ZrTi₂AuC [P4/mmm] was studied in r²SCAN, where its reflectivity at 450 nm equals 52 %, its reflectivity at 550 nm equals 51 %, its reflectivity at 633 nm equals 51 % and its reflectivity at 650 nm equals 50 %.
Pd2AgAu5 [Pbam] was studied in r²SCAN, where its electric field gradient V_zz at Pd equals -0.70 ×10²¹ V/m², its (V_xx − V_yy)/V_zz at the Pd site equals 0.40, its magnitude of the Pd quadrupole coupling constant equals 11.1 MHz, its highest NQR transition frequency for Pd equals 3.24 MHz, its electric field gradient V_zz at Ag equals 0.87 ×10²¹ V/m² and its (V_xx − V_yy)/V_zz at the Ag site equals 0.43.
Na2HoYS4 [P2/m] was studied in r²SCAN, where its m_h* along a equals 0.81 mₑ, its m*_h,b equals 0.82 mₑ and its hole effective mass perpendicular to the ab plane equals 2.5 mₑ.
Within r²SCAN, Zr₄ZnAl [I422] is found to have a volume-normalized absorption cross section of a small nanosphere in water (400–700 nm) of 15 μm²/μm³ and a volume-normalized absorption cross section of a small nanosphere in water (700–1350 nm) of 4.3 μm²/μm³.